{"formula": "CaOsO₄", "sg": "I4₁/a", "xc": "r²SCANh", "computed VBM–CBM gap [eV]": 1.6}
{"formula": "Ba₂Au₂CoO₂Se₂", "sg": "I4/mmm", "xc": "mBEEF", "net magnetization [μB per atom]": 0.3}
{"formula": "HgLaScCd", "sg": "F-43m", "xc": "PET-OMat-S (machine-learned potential)", "V/N [Å3/atom]": 27}
{"formula": "Pd4CuGaP", "sg": "P4/mmm", "xc": "r²SCAN+D3(BJ)", "formation energy from the elements [eV atom⁻¹]": -0.5}
{"formula": "Rb3TeO3F3", "sg": "R3", "xc": "SevenNet-l3i5 (machine-learned potential)", "V/N [Å3/atom]": 20}
{"formula": "WPtCd", "sg": "P4/nmm", "case": "(001) biaxial strain, ε = +3%", "xc": "r²SCAN", "computed VBM–CBM gap [eV]": 0.0}
{"formula": "HgZn₃S₃Se", "sg": "R3m", "xc": "r²SCAN", "V/N [Å3/atom]": 22}
{"formula": "SrSc₂Te₄", "sg": "P2/m", "xc": "HSE", "hole effective mass (harmonic mean over directions) [m₀]": 0.278}